AlGe2AsO8 (No. 15) / r²SCAN+rVV10 / magnetic moment: 0.00 μB/atom
BiO(HCO3) (No. 12) / r²SCAN+rVV10 / density: 6.20 g/cm³ / energy above competing phases: 19 meV/atom / cohesive energy: 4.81 eV/atom
CsSb4O6Cl (No. 191) / r²SCAN / magnetic moment: 0.00 μB/atom
ZnGeN2 (No. 29) / HSE / calculated band gap: 3.14 eV [expt.: ZnGeN2 (Pna21): band gap 3.2 eV]
Al6Ga2Ru7Li2Na2 (No. 129) / r²SCAN+rVV10 / density: 5.62 g/cm³ / energy above competing phases: 33 meV/atom / cohesive energy: 4.75 eV/atom / states at Fermi level: 0.64 per eV per atom
Ti3Al3La5O18 (No. 2) / r²SCAN / magnetic moment: 0.00 μB/atom
AlAgCs4Ge2Se8(001) (No. 5) / HSE06, as a correction to r²SCAN+rVV10 / ionisation energy by HSE06: 3.96 eV / electron affinity by HSE06 at the most stable face: 1.55 eV
TbH2Cl (No. 166) / HSE06+D3 / formation energy: -1.43 eV/atom
ScSbO3 (No. 163) / r²SCAN+rVV10 / depth of the self-trapped hole's level: 0.69 eV / hole self-trapping energy: 0.03 eV
Nb4CrS4 (No. 87) / r²SCAN / formation energy: -0.92 eV/atom
MgCaLi3PN4 (No. 11) / HSEsol / calculated band gap: 3.44 eV
Zr27O11 (No. 150) / r²SCAN / density: 6.74 g/cm³ / energy above competing phases: 69 meV/atom / cohesive energy: 6.54 eV/atom / states at Fermi level: 0.32 per eV per atom
KC2PO4N4H6(113) (No. 43) / r²SCAN / surface energy: 0.27 J/m2
Pd15Mn8Ge8F (No. 216) / r²SCAN / largest atomic moment: 4.06 μB / magnetisation: 0.86 T / size of the spin polarisation at Fermi level: 38 % / lead of parallel spins over the best other order: 9 meV per magnetic atom
BaCaCdGa2GeO8 (Pc) / r²SCAN / magnetic moment: 0.00 μB/atom
Ga12SrO19 (No. 186) / HSE / least vertical distance from the electrons' band to the next, near its edge, in HSE06, up to 5 eV: 0.27 eV
Sn2GeO6 (P42/mnm), (100) surface / r²SCAN+rVV10 / surface energy: 1.56 J/m2
MgBaH3Cl (No. 62) / r²SCAN0 / formation energy: -1.02 eV/atom
Ti2Ge (No. 62) / r²SCAN (remark: the magnetic order is undecided) / largest atomic moment: 0.67 μB / magnetisation: 0.00 T / size of the spin polarisation at Fermi level: 0.00 % / lead of parallel spins over the best other order: -3 meV per magnetic atom
Ti2Mn3N5 (No. 139) / r²SCAN / density: 5.82 g/cm³ / energy above competing phases: 25 meV/atom / cohesive energy: 5.41 eV/atom / states at Fermi level: 0.33 per eV per atom
HfMn2N (P4/nmm), neutral N vacancy / r²SCAN / change of the net moment by a vacancy: 0.30 μB
Ga2BeO4 (No. 62) / HSE / volume: 9.0 Å³/atom
Ga2Si2O7 (Fdd2) / r²SCAN / magnetic moment: 0.00 μB/atom
K2Pt3S4 (Fmmm) / r²SCAN / shear modulus: 10 GPa / Young's modulus: 26 GPa
HfZrTi6N8 (Fm-3m) / r²SCAN / formation energy: -1.89 eV/atom
FeW17Si36 (No. 123) / r²SCAN / shear modulus: 198 GPa / Young's modulus: 462 GPa
MnAl3As4 (P-43m) / r²SCAN / bulk modulus: 69 GPa
Pb3HfO8 (P2) / r²SCAN / formation energy: -1.65 eV/atom
AlBe3CuO5(01-12) (No. 166) / r²SCAN+U / ionization potential: 3.99 eV
MoMnO4 (No. 63) / r²SCAN / calculated least direct gap: 2.17 eV
PbAu8O24Se7 (No. 1) / HSE / calculated band gap: 1.05 eV
In2Ge2TeSe (R3m), (0001) surface / r²SCAN+rVV10 / surface energy: 0.13 J/m2